First-principles data

Calculations on a Mn dopant on a Si site in sinoite (Si2N2O) (charge -1, spin 2, about C1 symmetry) with r²SCAN on HSE06 geometries yield a net spin on all the Mn atoms of 3.61 electrons, a net spin on all the N atoms of 0.19 electrons, a net spin on all the O atoms of 0.11 electrons and a net spin on all the Si atoms of 0.09 electrons. With r²SCAN, we obtain for an O atom (bonded to 2 In and 2 Zn; 3.20 Å from the defect) at interstitial H (charge -1; as a hydroxyl; nearest metals Zn at 2.4 Å, Zn at 2.4 Å, Zn at 2.5 Å, In at 2.5 Å and In at 3.1 Å) in a-InZnO (In:Zn = 5:1) (remark: such values missed their lab check; a learned potential made the glass; metals trap two of the electrons, and in HSE06 such forms are almost never as stable as charge +1; includes a lasting rearrangement of the glass) a quadrupole coupling C_Q of ¹⁷O of -2.12 MHz and a field-gradient asymmetry η of 0.49. With r²SCAN, we obtain for TiB2 (space group P6/mmm) (AlB2-type structure, in tension along [2-1-10], other stresses relaxed) (remark: past the first instability in r2SCAN) a strain energy (at 20% tensile strain) of 468.7 meV/atom, a strain energy (at 22.5% tensile strain) of 562.1 meV/atom, a strain energy (at 25% tensile strain) of 657.0 meV/atom, a strain energy (at 27.5% tensile strain) of 752.2 meV/atom, a strain energy (at 30% tensile strain) of 846.3 meV/atom and a strain energy (at 32.5% tensile strain) of 938.4 meV/atom. With HSE, we obtain for a pair made of a F dopant on an O site and a vacant O site in ZrSiO4 (space group I41/amd) (charge 0, spin 1/2, about Cs symmetry, nucleus: Zr with 7 O at 2.08 to 2.29 Å and 1 F at 2.09 Å, 4.37 Å from the atom with the most spin) (remark: hardly checked against measurements for such a metal; this charge is never the stable one; much of the isotropic part may be the PAW potential's error; the isotropic part is numerically unsure by about 3 MHz; the orbital term is left out, and may be large; the isotropic part lacks core polarization) an isotropic ⁹¹Zr hyperfine coupling a of -10.9 MHz. Calculations on a pair made of a La dopant on a Zr site and a H interstitial in HfZrO4 (space group Pc) (polar orthorhombic phase, Hf and Zr in alternate (001) planes, charge -2, C1 symmetry, local vibrational mode: the 3rd highest of 3) with r²SCAN yield a share of the mode's kinetic energy (on the defect's H) of 0.93 and a share of the mode's kinetic energy (on an O 2.21 Å from the defect's H) of 0.03. Calculations on the aqueous cleavage of the Si-O bond of Si(OH)3-OH by HF2⁻ with NH4⁺ (3 further explicit waters, etchant at 1 mol/L, its parts already together, associative path) with DLPNO-CCSD(T)/CBS//B3LYP-D4 plus ωB97M-V/SMD solvation (remark: this method missed its lab check) yield a Gibbs energy of the first intermediate relative to the separated reactants (adduct, 25 °C) of 29.8 kJ/mol. With rev-vdW-DF2, we obtain for the CH2 adsorbate on Ru(0001) with an existing adlayer of 1.9 C5H4Me per nm² (1.59 nm² cell) a shortest bond from adsorbate C to surface Ru of 2.06 Å, a shortest bond from adsorbate H to surface Ru of 1.82 Å and a longest C-H bond length within the adsorbate of 1.22 Å. With TASK, we obtain for an O vacancy with 2 Al in place of 2 Hf beside it near the interface of amorphous HfO2 on amorphous InGaZnO4 (5.7 Å into the amorphous HfO2 from interface 1) (remark: one site in one model; the glass itself may hold the carrier; the defect moves or rebonds away from this site; involves a charge at which the stack's own anions bond to each other; the same calculation in HSE06 missed its lab check) a transition level above valence band of amorphous InGaZnO4 (+3/0) of 0.67 eV. With ωB97X-D3(BJ), we obtain for the transition state of the gas-phase protolysis Ni(CH2CHCH2)Cp + PH3 → Ni(CH2CHCH2)(PH2) + CpH (singlet path) a magnitude of the imaginary frequency of 1162 cm-1, a C-P distance (additional bond between the two reactants) of 2.92 Å, a C-P Mayer bond order (additional bond between the two reactants) of 0.15 and a total Hirshfeld charge on the first reactant's atoms of -0.04 e. With HSE06 ΔSCF on r²SCAN geometries, we obtain for a Ga atom (with a share of the trapped electrons; neighbours O at 1.90, 1.90 and 1.94 Å; H at 2.13 Å; nearest metal Ga at 2.41 Å; 1.68 Å from the defect) at an O vacancy holding one H (charge -1; as H on metal; the missing O was bonded to 3 Ga; nearest metals Ga at 1.7 Å, Ga at 1.7 Å, Ga at 2.0 Å, Ga at 3.3 Å and Ga at 3.3 Å) in Ga2O3 in the amorphous phase (remark: not checked against measurements; a learned potential made the glass; metals trap two of the electrons; without the cell's charged background, about 0.2 eV higher per unit of positive charge) a core-level Ga 2p binding-energy shift (relative to its element's mean in the defect-free film) of -1.00 eV. With RPBE//r²SCAN+rVV10, we obtain for the ligand transfer F* + AlCl(CH3)2 → CH3* + AlFCl(CH3), which hands CH3 to a top In atom (originally bonded to 3 O and 3 F; already with 2 CH3 in place of as many F; already 2.7 Å from its original site) on fluorinated bixbyite In2O3(111) with 3.4 F/nm² (1.78 nm² cell) (remark: r2SCAN+rVV10 missed its lab check on barriers; the barrier may be largely the molecule's release from another site; the reagent may bind far more strongly at the surface's O) an activation barrier (from the adsorbed state) of 1.34 eV. With HSE06 ΔSCF, we obtain for an O atom (bonded to 2 Si at 1.64 to 1.66 Å with an angle of 144°; 3.7 Å from the defect's centre; 0.4 Å into the Si from the interface) at a Si dangling bond (backed by three Si, a model of the Pb1 centre) with added S (charge +1; at the interface) in a stack of SiO2 on Si(001) (remark: atoms' shifts narrowly missed their lab check; one small model of the interface; includes this model's interface dipole) a core-level O 1s binding-energy shift (relative to the mean line inside the amorphous SiO2 without the defect) of -0.83 eV. With r²SCAN, we obtain for an In atom (bonded to 4 O; to 5 O without the defect; 2.58 Å from the defect) at an O vacancy (charge +2; the missing O was bonded to 2 In and 2 Zn; nearest metals Zn at 2.4 Å, In at 2.6 Å, Zn at 2.6 Å, In at 2.7 Å and In at 3.3 Å) in amorphous In-Ga-Zn oxide (In:Ga:Zn = 5:1:3) (remark: not checked against measurements; a learned potential made the glass; includes a lasting rearrangement of the glass; without the cell's charged background, about 0.2 eV higher per unit of positive charge; with the core hole its sign may differ) an initial-state In 1s binding-energy shift (relative to its element's mean in the defect-free film) of 0.20 eV and an initial-state In 1s binding-energy shift (relative to the same atom without the defect) of -0.05 eV. Calculations on diffusion of Si along the fcc Ir Σ5 (210)[001] symmetric tilt GB with RPBE (remark: the same calculation in r2SCAN missed its lab check) yield an activation energy including any defect formation (along [001]) of 2.04 eV, an activation energy including any defect formation (along [1-20]) of 2.39 eV, an activation energy in the easiest direction minus the bulk's of -0.95 eV and an activation energy in the easiest direction minus the bulk's, plus the segregation energy of -2.15 eV. With r²SCAN+rVV10//rev-vdW-DF2, we obtain for CH2CCHNCH2 on the Al/Cu-terminated (101) facet of the θ phase of CuAl2 (remark: the same calculation in rev-vdW-DF2 missed its lab check on binding energies) a harmonic free energy of adsorption at 10 Pa (200 °C) of -1.45 eV, a harmonic free energy of adsorption at 10 Pa (300 °C) of -1.13 eV and a harmonic free energy of adsorption at 10 Pa (400 °C) of -0.82 eV. Calculations on S trapped at a vacancy of Ru in Ru2Al3 (space group I4/mmm) (S next to 4 Ru and 5 Al, one Al atom moved from its own site to a site of Ru) with r²SCAN+rVV10 on rescaled r²SCAN geometries (remark: not checked against measurements) yield a binding energy of interstitial S to the vacancy (positive if they attract, without zero-point energy) of 3.42 eV and a binding energy of interstitial S to the vacancy (positive if they attract, with zero-point energy from r2SCAN) of 3.43 eV.